| Crystal | Space group | Case | Method | Remark | Classical hole capture barrier at charge +4 from the configuration coordinate diagram [eV] | Marcus barrier for hole capture in charge state +4 [eV] |
|---|---|---|---|---|---|---|
| MgO (magnesium oxide) | Fm3̄m | carbon incorporated on the oxygen sublattice (C_O), total magnetic moment 1 μB for q = +5 and 0 μB for q = +4 | HSE | it has rearranged away from the named sites; one charge is never the lowest (negative U); an unsure charge correction; such barriers missed their lab check, and real ones can be far lower | 0.42 | 0.41 |